Computed values

1. C₈H₈Cl₂O₆ (P2₁/c, No. 14): r²SCAN+SOC valence-band spin-splitting energy 0.00 meV, spin-splitting parameter α of the valence band 0.00 eV Å, conduction-band spin splitting 0.00 meV, conduction-band spin-splitting constant α 0.00 eV Å
2. BiIn2Se4I (Pnma): HSE calculated band gap E_g 2.14 eV
3. Na₃CeSm₂S₆ (C2/m, No. 12): r²SCAN (remark: 4f levels left out) calculated smallest valence-to-conduction band separation at the same k-point 0.74 eV
4. Eu₂PBr (R3̄m, No. 166): r²SCAN+rVV10 Eu 5d orbital occupancy per atom 1.4, occupied Eu 5d band center relative to the Fermi level -3.57 eV, Eu 4f orbital occupancy per atom 6.9, occupied Eu 4f band center relative to the Fermi level -0.27 eV, P 3p orbital occupancy per atom 3.9, occupied P 3p band center relative to the Fermi level -2.28 eV
5. Tl₃RuBr₆ (P2₁/c, No. 14): r²SCAN+rVV10 m(Ru) 0.75 μ_B
6. K₂TaF₈ (P1̄, No. 2): r²SCAN shifted to the HSE06 gap index of refraction at 589 nm along a principal axis tilted 18° from b 1.37, n (λ = 589 nm, E at 54° to a) 1.38, principal refractive index at 589 nm (axis inclined 37° to c) 1.50
7. LaYGe (I4/mmm, No. 139): r²SCAN mean atoms-in-molecules (AIM) basin volume for La 27.8 Å³, mean atoms-in-molecules (AIM) basin volume for Y 21.4 Å³, mean atoms-in-molecules (AIM) basin volume for Ge 37.0 Å³
8. BaMg₂Zn (Cmcm, No. 63): r²SCAN atomic volume 29.6 Å^3/atom
9. MnAgZn₆ (P4/mmm, No. 123): r²SCAN real part of the dielectric constant at a wavelength of 633 nm -14, Im(ε) at 633 nm 23
10. yttrium metaphosphate (Cc, No. 9): r²SCAN average electron effective mass 0.57 m₀
11. GaVO4 (C2/m): r²SCAN shifted to the HSE06 gap principal refractive index at 589 nm (axis inclined 29° to c) 2.21, refractive index n_b at 589 nm 2.37, n (λ = 589 nm, E at 47° to a) 2.38
12. Co5Ir (C2/m): r²SCAN ρλ product along the least favorable axis 7.71 ×10⁻¹⁶ Ω m², transport spin polarization 29 %